First-principles data

According to SevenNet-0 (machine-learned potential), MgN4Sc2Si (I-42m) has a formation energy of -1.38 eV per atom.